VO2 (space group P-1), (100) surface, 13.8 Å film | r²SCAN | largest atomic spin magnetic moment: 1.455 μB
Sc₃Zr, (0001)-oriented film, about 8 Å thick, with hafnium in place of the outermost scandium | MGGAC | density of states within about 0.2 eV of the Fermi energy: 1.861 states/eV per atom